dehydrated a-SiO2 (1.4 free OH nm⁻², strained and exposed Si), reaction MoCl5 → MoCl4* + Cl* at a full inhibitor layer of aniline (bound by aniline → C6H6N* + H*; 1.4 per nm²), 1.45 nm² cell, gas at 10 Pa | transition-state theory on rev-vdW-DF2//r2SCAN+rVV10 (remark: not checked against measurements; one patch of a glass that a learned potential made; the slab has a lower form; with estimated vibrations) | Arrhenius activation energy referenced to the adsorbed state at 400 °C: 1.46 eV | log10 of the first-order rate constant for reaction of the adsorbed species, in s⁻¹, at 400 °C: 2.3 | base-10 logarithm of the reverse rate coefficient in s⁻¹ at 400 °C: 4.3 | log10 of the forward rate per site in s⁻¹ at 400 °C, ignoring the reverse reaction: -4.8